## YFeIn [C2/m]
r²SCAN results
density of states within about 0.2 eV of the Fermi level: 0.710 states/eV per atom
spin polarisation near the Fermi level: -17.68 %
largest spin moment on one atom: 1.647 μB

## VAu5As [P4/mmm, no. 123]
LDA results
remark: not the ground state
bulk modulus: 145 GPa

## PbCd3S4 [Pm, no. 6], (001) in-plane biaxial strain of +0.75%
TM results
remark: doubtful: it relaxed to a cell whose proportions differ from the given one's by over 8%
volume: 26 Å³/atom

## C18H8N4O2 [C2/m, no. 12]
HSE06+D3 results
theoretical band gap: 2.9 eV

## Hg2SiS4 [I-42m, no. 121]
vdW-DF2 results
hole mass (harmonic mean over directions): 1.127 m_e
shear modulus (Hill average): 12.52 GPa
Young's modulus (Hill average): 33.94 GPa
elastic constant C11: 48.10 GPa
elastic constant C12: 30.06 GPa

## orthorhombic BeSiN2 [Pna2_1, no. 33]
LDA results
theoretical band gap: 5.0 eV

## CaSn2S3 [P-3m1, no. 164]
GGA-PBEsol results
elastic Debye temperature: 320.2 K

## YAg2Pb2 [I4/mmm, no. 139]
HSE06 results
density of states within about 0.2 eV of the Fermi level: 0.261 states/eV per atom